Simulation summary

When CuCrAs2S6 [C2] is calculated with r²SCAN+rVV10, the mass per unit volume is 3.80 g/cm3, the energy relative to competing phases is 158 meV/atom and the atomisation energy per atom is 3.53 eV atom⁻¹.

We ran DFT-HSE06 on Ba₄ZrTi₃O₁₂ [R3m, no. 160] and found that its mass per unit volume is 6.05 g/cm3.

We ran r²SCAN+rVV10 on C₄H₁₀N₂S [P2₁/c, no. 14] and found that its mass per unit volume is 1.31 g/cm3, its energy relative to competing phases is 131 meV/atom and its atomisation energy per atom is 4.08 eV atom⁻¹.

When Ni₃₂B₂₄N [C2, no. 5] (spin polarization neglected) is calculated with DFT-r2SCAN, the mass per unit volume is 7.56 g/cm3, the atomisation energy per atom is 5.53 eV atom⁻¹ and the density of states at the Fermi level is 0.384 per eV per atom.

When Ag₂MgGeS₄ [Pc, no. 7] is calculated with r²SCAN+rVV10, the mass per unit volume is 4.14 g/cm3, the energy relative to competing phases is 16 meV/atom and the atomisation energy per atom is 3.71 eV atom⁻¹.

When ErRhIn [P-62m, no. 189] is calculated with DFT (LDA), the mass per unit volume is 10.95 g/cm3, the energy relative to competing phases is 0 meV/atom and the density of states at the Fermi level is 0.60 per eV per atom.

We ran DFT-r2SCAN on ZnAlPS [Pca2₁, no. 29] and found that its mass per unit volume is 3.23 g/cm3, its energy relative to competing phases is 8 meV/atom and its atomisation energy per atom is 3.71 eV atom⁻¹.

When In₂V₂O₇ [Fd-3m, no. 227] is calculated with r²SCAN+U, the mass per unit volume is 6.18 g/cm3 and the energy relative to competing phases is 69 meV/atom.

We ran DFT-r2SCAN on La₄Zr₃O₁₂ [R-3, no. 148] and found that its mass per unit volume is 6.46 g/cm3, its energy relative to competing phases is 37 meV/atom and its atomisation energy per atom is 7.27 eV atom⁻¹.

We ran DFT-r2SCAN on Hf3ZrO8 [P1] and found that its mass per unit volume is 9.33 g/cm3, its energy relative to competing phases is 20 meV/atom and its atomisation energy per atom is 7.73 eV atom⁻¹.

When Ca₂Ag₂Hg [C2/m, no. 12] is calculated with r²SCAN+rVV10, the mass per unit volume is 6.90 g/cm3, the energy relative to competing phases is 21 meV/atom, the atomisation energy per atom is 2.68 eV atom⁻¹ and the density of states at the Fermi level is 0.45 per eV per atom.

We ran r²SCAN0 on Y8GaAl7O24 [P-1] and found that its mass per unit volume is 5.56 g/cm3 and its energy relative to competing phases is 7 meV/atom.

When LiNbO3-type MgTiO3 [R3c] is calculated with DFT-r2SCAN, the mass per unit volume is 3.93 g/cm3, the energy relative to competing phases is 21 meV/atom and the atomisation energy per atom is 6.20 eV atom⁻¹. As measured, MgTiO3 (geikielite, R-3) has a density of 4.05 g/cm³ (natural mineral, specific gravity).

We ran DFT-r2SCAN on Mn5Co [Cmmm] and found that its mass per unit volume is 6.78 g/cm3, its energy relative to competing phases is 52 meV/atom, its atomisation energy per atom is 3.54 eV atom⁻¹ and its density of states at the Fermi level is 0.65 per eV per atom.

We ran r²SCAN+rVV10 on SmNbO4 [C2/c] and found that its mass per unit volume is 6.65 g/cm3 and its energy relative to competing phases is -129 meV/atom.

When Ba₂BiIrO₆ [R-3, no. 148] is calculated with DFT-r2SCAN, the mass per unit volume is 8.38 g/cm3, the energy relative to competing phases is 19 meV/atom, the atomisation energy per atom is 4.94 eV atom⁻¹ and the density of states at the Fermi level is 0.21 per eV per atom.

We ran r²SCAN+rVV10 on Mg₅Rh₃ [P4/mmm, no. 123] and found that its mass per unit volume is 5.53 g/cm3, its energy relative to competing phases is 1 meV/atom, its atomisation energy per atom is 3.73 eV atom⁻¹ and its density of states at the Fermi level is 0.36 per eV per atom.

When AgCuHgSnSe₄ [I-4, no. 82] is calculated with r²SCAN+rVV10, the mass per unit volume is 6.46 g/cm3, the energy relative to competing phases is 23 meV/atom and the atomisation energy per atom is 3.07 eV atom⁻¹.

When Cd₁₂Zn₃SnS₁₆ [I-43m, no. 217] (spin polarization neglected) is calculated with r²SCANh, the mass per unit volume is 4.61 g/cm3.

We ran r²SCAN+U on layered LiCrO₂ and found that its mass per unit volume is 4.33 g/cm3 and its energy relative to competing phases is -139 meV/atom.

When ZrVN [P4/nmm, no. 129] is calculated with DFT-r2SCAN, the mass per unit volume is 6.78 g/cm3, the energy relative to competing phases is -54 meV/atom, the atomisation energy per atom is 6.41 eV atom⁻¹ and the density of states at the Fermi level is 0.35 per eV per atom.

When Ga₂Si₂O₇ [P-1, no. 2] is calculated with DFT-r2SCAN, the mass per unit volume is 4.22 g/cm3, the energy relative to competing phases is 32 meV/atom and the atomisation energy per atom is 5.70 eV atom⁻¹.

When ordered NdTe₀.₅Se₀.₅ [R3m, no. 160] is calculated with r²SCAN+rVV10, the mass per unit volume is 7.08 g/cm3, the energy relative to competing phases is -11 meV/atom and the density of states at the Fermi level is 0.16 per eV per atom.

We ran DFT-r2SCAN on YCuTe₂ [P2/m, no. 10] and found that its mass per unit volume is 6.03 g/cm3, its energy relative to competing phases is 24 meV/atom and its atomisation energy per atom is 4.21 eV atom⁻¹.